Simulation summary

Mg8Ga16Si8As31P [Cm] by r2SCANh -> calculated energy gap including spin-orbit interaction 1.65 eV, crystal density 4.41 g/cm^3, E_hull (compound itself excluded from the hull) 16 meV atom⁻¹
(110) Pd3 Sc1 Sn1 surface [Cmcm] by DFT-r2SCAN -> E_surf 1.28 J/m^2
Ac1 In1 Sr1 [P63/mmc] by DFT-r2SCAN -> shear modulus 21 GPa, Young modulus 51 GPa
As12 Mg1 Sb4 Si8 Zn7 [P1] by r2SCANh -> atomic volume 23.0 A^3/atom
In4GeS4 [Pa-3] by DFT-HSE06 -> calculated minimum direct band gap 2.01 eV, calculated energy gap including spin-orbit interaction 1.96 eV, crystal density 4.66 g/cm^3, E_hull (compound itself excluded from the hull) -9 meV atom⁻¹
TmPtCuSi2 [P4/nmm] by DFT-r2SCAN -> shear modulus 56 GPa, Young modulus 150 GPa
As2 Co2 O8 Sr1 [I41cd] by r2SCAN+U -> calculated minimum direct band gap 3.14 eV, calculated energy gap including spin-orbit interaction 3.13 eV
(01-18) Ca3 O4 Sr1 surface [R-3m] by DFT-r2SCAN -> E_surf 0.71 J/m^2